Computed values

Within PBEsol on HSE06 geometries, the lithium-titanium pair (Li$_{\mathrm{Mg}}$–Ti$_{\mathrm{Mg}}$) in rock salt MgO (charge 0, spin 1/2, about Cs symmetry, nucleus: Mg with 6 O at 2.07 to 2.13 Å, 2.96 Å from the atom with the most spin, mean of 2 alike) is found to have a ²⁵Mg quadrupolar coupling constant C$_Q$ of -1.18 MHz and a Voronoi spin population of the atom of 0.005 electrons.
Within HSE06 hybrid DFT, C on O's site next to Mg on Zr's site in monoclinic ZrO2 in P21/c (charge -1, spin 1/2, on the O site with 3 Zr at a mean 2.09 Å, about C1 symmetry, nucleus: Mg with 6 O at 2.03 to 2.43 Å and 1 C at 2.50 Å, part of the defect, 2.5 Å from the atom with the most spin) (remark: this charge is never the stable one) is found to have a ²⁵Mg quadrupolar coupling constant C$_Q$ of -4.91 MHz, a η of 0.81 and a Voronoi spin population of the atom of 0.003 electrons.
Within r2SCAN on HSE06 geometries, F on O's site next to Mg on Al's site in alpha-Al2O3 in R-3c (charge -1, spin 1/2, about C1 symmetry, nucleus: Mg with 1 F at 1.94 Å and 5 O at 1.95 to 2.16 Å, part of the defect, 3.49 Å from the atom with the most spin) (remark: this charge is never the stable one) is found to have a ²⁵Mg quadrupolar coupling constant C$_Q$ of 7.67 MHz and a Voronoi spin population of the atom of 0.047 electrons.
The carbon-magnesium pair (C$_{\mathrm{O}}$–Mg$_{\mathrm{Hf}}$) in ferroelectric orthorhombic HfO$_2$ (charge +1, spin 1/2, on the O site with 3 Hf at a mean 2.10 Å, about C1 symmetry, nucleus: Mg with 6 O at 1.96 to 2.34 Å and 1 C at 2.22 Å, part of the defect, 2.22 Å from the atom with the most spin) was studied in HSE06 hybrid DFT (remark: the electron may be partly the host's own; the sign means little, as η is near 1), where its ²⁵Mg quadrupolar coupling constant C$_Q$ equals -8.40 MHz and its η equals 0.97.
The magnesium-nitrogen pair (Mg$_{\mathrm{B}}$–N$_{\mathrm{B}}$) in h-BN (at the measured lattice, charge 0, spin 1/2, about C1 symmetry, nucleus: Mg with 4 N at 1.88 to 2.20 Å, part of the defect, 2.83 Å from the atom with the most spin) was studied in HSE06 hybrid DFT, where its ²⁵Mg quadrupolar coupling constant C$_Q$ equals 8.62 MHz, its η equals 0.87, its Voronoi spin population of the atom equals 0.012 electrons, its s-projected spin magnetization within the atom's PAW sphere equals 0.001 electrons, its net p-electron spin within the atom's projector augmented-wave sphere equals 0.002 electrons and its integrated d spin density inside the atomic PAW sphere equals 0.001 electrons.